First-principles data

Calculations on CuScO in R3 with r2SCAN yield a theoretical density of 5.27 g/cm3, a decomposition energy (negative if stable) of 100 meV/atom, a cohesive energy per atom of 5.73 eV per atom and a DOS at the Fermi level of 0.25 per eV per atom.
Calculations on Sr2TaMoO6 in I4/m with r2SCAN yield a theoretical density of 6.99 g/cm3, a decomposition energy (negative if stable) of 9 meV/atom and a cohesive energy per atom of 6.40 eV per atom.
With r2SCAN, we obtain for V3Fe5Zn2 in P4/nmm a theoretical density of 7.33 g/cm3, a decomposition energy (negative if stable) of 30 meV/atom, a cohesive energy per atom of 4.12 eV per atom and a DOS at the Fermi level of 0.39 per eV per atom.
Calculations on Mg3O2(TeO3) in P2_1 with r2SCAN+rVV10 yield a theoretical density of 4.21 g/cm3, a decomposition energy (negative if stable) of 90 meV/atom and a cohesive energy per atom of 4.82 eV per atom.
With r2SCAN, we obtain for AlHfBO5 in C2/c a theoretical density of 6.91 g/cm3, a decomposition energy (negative if stable) of 95 meV/atom and a cohesive energy per atom of 6.97 eV per atom.
Calculations on Cu5C2S in P-1 with r2SCAN yield a theoretical density of 6.00 g/cm3, a decomposition energy (negative if stable) of 70 meV/atom, a cohesive energy per atom of 4.72 eV per atom and a DOS at the Fermi level of 0.21 per eV per atom.
Calculations on Sr2AlIrS5 in P2/c with r2SCAN yield a theoretical density of 4.25 g/cm3, a decomposition energy (negative if stable) of 88 meV/atom and a cohesive energy per atom of 4.77 eV per atom.
With r2SCAN, we obtain for Cu5Si3 in P21/m a theoretical density of 6.42 g/cm3, a decomposition energy (negative if stable) of 60 meV/atom, a cohesive energy per atom of 4.19 eV per atom and a DOS at the Fermi level of 0.24 per eV per atom.
With r2SCAN+rVV10, we obtain for Zn2SnSiN4 in P2_1 a theoretical density of 5.93 g/cm3, a decomposition energy (negative if stable) of 35 meV/atom and a cohesive energy per atom of 4.41 eV per atom.
With r2SCAN+rVV10, we obtain for Al2RhSe4Br in P21/c (no spin) a theoretical density of 5.12 g/cm3 and a cohesive energy per atom of 3.99 eV per atom.
With r2SCAN+rVV10, we obtain for Mo5P3 in P6_3/m a theoretical density of 8.25 g/cm3, a decomposition energy (negative if stable) of 111 meV/atom, a cohesive energy per atom of 5.52 eV per atom and a DOS at the Fermi level of 0.60 per eV per atom.
With r2SCAN, we obtain for BaCaSn in Pnma a theoretical density of 4.30 g/cm3, a decomposition energy (negative if stable) of -58 meV/atom and a cohesive energy per atom of 3.27 eV per atom.
Calculations on Nb3S4 in Pmma with r2SCAN yield a theoretical density of 5.44 g/cm3, a decomposition energy (negative if stable) of 50 meV/atom, a cohesive energy per atom of 5.70 eV per atom and a DOS at the Fermi level of 0.18 per eV per atom.
Calculations on Tl5Te2I in I4/mcm with r2SCAN+rVV10 yield a theoretical density of 8.49 g/cm3, a decomposition energy (negative if stable) of -18 meV/atom and a cohesive energy per atom of 2.73 eV per atom.
Calculations on La8Zr5Tc3O28 in R-3m with r2SCAN yield a theoretical density of 6.23 g/cm3, a decomposition energy (negative if stable) of 4 meV/atom and a cohesive energy per atom of 6.97 eV per atom.
Calculations on Ce3EuErN5 in C2/m with r2SCAN yield a theoretical density of 8.47 g/cm3, a decomposition energy (negative if stable) of 22 meV/atom and a DOS at the Fermi level of 0.97 per eV per atom.